| Crystal | Symmetry | System | Functional | Remark | ⁴⁷Ti anisotropic hyperfine coupling b (A∥ = a + 2b) [MHz] |
|---|---|---|---|---|---|
| rock-salt magnesium monoxide | - | titanium at the magnesium position adjacent to fluorine at the oxygen position, charge +1, spin 1, about C4v symmetry, nucleus: Ti with 5 O at 2.13 to 2.16 Å and 1 F at 2.24 Å, part of the defect and with the most spin | hybrid DFT (HSE06) | transition-metal guests' couplings missed their lab check; the orbital term is left out, and may be large | -7.53 |
| zinc-blende GaP | F-43m | Ti on Ga's site, charge 0, spin 1/2, about D2 symmetry, nucleus: Ti with 4 P at 2.42 to 2.43 Å, part of the defect and with the most spin | DD-PBE0 on HSE06 geometries | transition-metal guests' couplings missed their lab check; the orbital term is left out, and may be large | 12.2 |
| ordered Hf0.5Zr0.5O2 | #7 | titanium at the hafnium position adjacent to fluorine at the oxygen position, polar orthorhombic phase, Hf and Zr in alternate (001) planes, charge 0, spin 1/2, on the O site with 2 Hf and 1 Zr at a mean 2.11 Å, about C1 symmetry, nucleus: Ti with 6 O at 2.02 to 2.43 Å and 1 F at 2.15 Å, part of the defect and with the most spin | hybrid DFT (HSE06) | transition-metal guests' couplings missed their lab check; the orbital term is left out, and may be large | 17.9 |
| monoclinic HfO2 | P21/c | N on O's site next to Ti on Hf's site, charge +2, spin 1/2, on the O site with 3 Hf at a mean 2.08 Å, about C1 symmetry, nucleus: Ti with 6 O at 1.92 to 2.26 Å and 1 N at 2.01 Å, part of the defect, 2.01 Å from the atom with the most spin | DD-PBE0 on HSE06 geometries | transition-metal guests' couplings missed their lab check; the orbital term is left out, and may be large | -0.45 |
| 4H-SiC | P63mc | Cl on C's site next to Ti on Si's site, 4H polytype, charge -1, spin 1, on the quasi-cubic site of C and the quasi-cubic site of Si, about Cs symmetry, nucleus: Ti with 4 C at 2.05 to 2.47 Å and 1 Cl at 2.37 Å, part of the defect and with the most spin | PBEsol on HSE06 geometries | transition-metal guests' couplings missed their lab check; the orbital term is left out, and may be large | -3.72 |
| rutile (titanium(IV) oxide) | - | technetium at the titanium position, charge -1, spin 1, about D2h symmetry, nucleus: Ti with 6 O at 1.93 to 1.99 Å, 3.58 Å from the atom with the most spin, mean of 4 alike | r²SCAN on HSE06 geometries | hardly checked against measurements for such a metal; the orbital term is left out, and may be large; in a test radical the isotropic part was over 25% off the all-electron value | -0.29 |